DFT results

Calculations on NaCeZr2N4 (space group No. 166) with GGA-PBEsol yield a bulk modulus K of 133 GPa.
With r2SCAN meta-GGA, we obtain for NiAs-type niobium(II) sulfide (space group No. 194) a bulk modulus K of 187 GPa.
Calculations on RbGa2Ge (space group I4/mmm) with r²SCAN+rVV10 yield a bulk modulus K of 26 GPa.
With r2SCAN meta-GGA, we obtain for Hf2SnO5 (space group No. 14) a bulk modulus K of 52 GPa.
With RPBE, we obtain for Pt3Ag2P (space group P4332) (remark: −0.66 eV on another face) a difference in adsorption energy (H minus OH) calculated with the RPBE functional of -0.12 eV.
With r²SCAN+rVV10, we obtain for NaGa2AlAs2Te2 (space group No. 115) a mean atomic volume of 27.7 Å³/atom.
Calculations on Ba6La3Cu6Ta3O25 (space group No. 47) with r2SCAN meta-GGA yield a ρ_calc of 7.46 g/cm3, an E_compound − E_competing phases of 3 meV per atom, a cohesive energy (E_coh) of 5.91 eV per atom and an electronic density of states at the Fermi level N(E_F) of 0.09 per eV per atom.
With r²SCAN+rVV10, we obtain for zincblende Ge0.5Si0.5 (space group No. 216) a surface energy γ of the (001) face with its energetically favored termination of 1.30 J/m² and a work function Φ of the (001) surface (lowest-energy termination) of 4.86 eV.
With r2SCAN meta-GGA, we obtain for Li2ScO2F (space group P-3m1) an E_form of -3.17 eV per atom.
Calculations on V17S32 (space group No. 2) with r2SCAN meta-GGA yield a shear modulus μ of 29 GPa and a Young's modulus of 71 GPa.
Calculations on tritin tetraoxide (space group No. 135) with r²SCAN+rVV10 yield a mean atomic volume of 16.4 Å³/atom.
With r²SCAN+rVV10, we obtain for TaRe (space group No. 221) an E_form of -0.51 eV per atom.